Computed values

TaMo2 in P4/mmm, neutral Mo vacancy (VMo) (next to 8 Mo), supercell of 24 atoms, under tantalum-rich conditions | PBEsol | formation enthalpy: 4.24 eV
Ta2Nb4C3 in Cm, neutral Nb vacancy (VNb) (site 3 of 4), 27-atom supercell, elemental reference states | PBEsol | formation enthalpy: 5.14 eV
Sn5Si2Ge7 in R3m, neutral Ge vacancy (VGe) (site 2 of 7), 42-atom supercell, elemental reference states | PBEsol (remark: doubtful: a label or description may not fit the structure that was computed) | formation enthalpy: 0.07 eV
Ga3Al5N7P in P3m1, neutral Al-on-Ga antisite (AlGa) (site 1 of 3), 48-atom supercell, elemental reference states | PET-MAD-S 1.6 (machine-learned potential) | formation enthalpy: -1.94 eV
TiCoSi in P4/nmm, neutral Ti-on-Si antisite (TiSi), 24-atom supercell, elemental reference states | MACE-MPA-0 (machine-learned potential) | formation enthalpy: 2.82 eV
MgLa2Cu3Zn4 in P-4m2, neutral Cu-on-Zn antisite (CuZn) (site 3 of 3), 30-atom supercell, elemental reference states | HSE06 (remark: doubtful: it includes the strain energy of another functional's geometry) | formation enthalpy: 0.13 eV
CaLaCo4 in F-43m, neutral Ca vacancy (VCa), 24-atom supercell, elemental reference states | r2SCAN+rVV10 | formation enthalpy: 0.16 eV
Rb2MgCdF6 in P4/mmm, neutral Rb vacancy, 40-atom cell, from the pure elements | MACE-MPA-0 (machine-learned potential) | formation enthalpy: 4.98 eV
Zr2NiAl8 in P4/mmm, neutral Zr interstitial (Zr_i), 44-atom supercell, elemental reference states | r²SCAN | formation enthalpy: -0.05 eV
Pb6Se5Te in Pmmm, neutral Se vacancy (VSe) (site 1 of 3), 24-atom supercell, elemental reference states | LDA (remark: doubtful: it includes the strain energy of another functional's geometry) | formation enthalpy: 2.63 eV
Pb2Ti4O9F2 in C2/m, neutral O vacancy (VO) (site 3 of 5), 34-atom supercell, elemental reference states | HSE06 (remark: doubtful: it includes the strain energy of another functional's geometry) | formation enthalpy: 5.73 eV
Mo2SeTe3, neutral Te vacancy (VTe) (site 1 of 3) in a sheet, 36-atom supercell, elemental reference states | PBEsol | formation enthalpy: 2.42 eV